DFT results

compound	space group	system	functional	remark	result
Ti₃Pt₃Ge₂Si	C222₁	-	DFT-PBEsol	-	volume 17.2 Å³/atom
NbNi₃	Pm3̄m	under an applied pressure of 7.5 GPa	PET-OMat-S (machine-learned potential)	-	bulk modulus 229 GPa
MnFeCo₃Ni₃	P4mm	-	DFT-PBE	-	density 8.548 g/cm³; mean distance to the nearest neighbour 2.499 Å; lattice constant a 3.556 Å; lattice constant c 7.121 Å; mean distance from the Co site to its 12 nearest neighbours 2.511 Å
ZnCdGaAl₃O₈	R3m	-	AM05	-	theoretical smallest direct gap 2.954 eV
Ni₂PtPd	C2/m	(001) biaxial strain, ε = -3%	DFT-PBEsol	-	longest distance from Pt to its first shell of neighbours 2.705 Å; strain normal to the (001) plane 3.385 %
In₂AlSb₂As	P3m1	(0001) biaxial strain, ε = -1.2%	PET-MAD-S 1.6 (machine-learned potential)	-	volume 30.3 Å³/atom
Nb4AsP3	C2	+1% biaxial strain in the (010) plane	DFT-PBEsol	-	energy relative to the unstrained cell 3.559 meV/atom; mean in-plane stress, positive in tension 3.724 GPa
O3-NaVS₂	R3̄m	-	revPBE	not the ground state	formation energy -1.07 eV/atom
Ga₂AlN₃	R3	-	DFT (LDA)	-	hole mass (harmonic mean over directions) 0.518 m_e
BaAg₂S₂	P3̄m1	-	HSEsol	-	theoretical band gap 1.86 eV
InAlSe₃	Cm	-	PBE+D3(BJ)	-	formation energy -0.62 eV/atom
wurtzite LiCl	-	-	PET-MAD-S 1.6+D3(BJ) (machine-learned potential)	-	lowest optical phonon at the zone centre (negative if imaginary) 67.74 cm⁻¹
TaNbO₅	Pmn2₁	(001) biaxial strain, ε = -3%	DFT-PBEsol	-	volume 13.4 Å³/atom
ZrI₄	P4̄3m	(001) biaxial strain, ε = -1%	PBE0@PBE	-	theoretical band gap 4.33 eV
Ca	Im3̄m	-	DFT-PBE	doubtful: it includes the strain energy of another functional's geometry	energy relative to the fcc structure 15.10 meV/atom
CaAgPO₄	Cmcm	-	MACE-MPA-0+D3(BJ) (machine-learned potential)	without LO-TO splitting	highest zone-center phonon frequency 1028 cm-1
BaCuInH6	F-43m	-	DFT-PBEsol	-	density 4.739 g/cm³; mean distance to the nearest neighbour 1.897 Å; lattice constant a 7.669 Å; mean distance from the In site to its 6 nearest neighbours 2.080 Å
Mg₂TiZrO₆	R3	-	GW (G0W0@PBEsol)	-	theoretical band gap 6.06 eV
SnSi3O8	Pmmm	-	DFT-PBEsol	-	formation energy -2.39 eV/atom
MoReP₂	P3̄m1	-	DFT (LDA)	-	formation energy -0.44 eV/atom
MnPtNi₂	Pmm2	-	DFT-PBE	-	density of states within about 0.2 eV of the Fermi level 1.048 states/eV per atom; mean Fermi velocity 2.429 10⁵ m/s; spin polarisation near the Fermi level -14.53 %; largest spin moment on one atom 3.413 μB
SiSn	Cm	+3% biaxial strain in (001), no Poisson relaxation	revTPSS	-	mean in-plane stress, positive in tension 3.753 GPa
YPd₂Si₂	I4/mmm	-	DFT-PBE	-	volume 17.3 Å³/atom
CdZnS₂	P3m1	P3m1 atomic arrangement with 12% mixed pairs	DFT-PBEsol	-	formation energy -0.69 eV/atom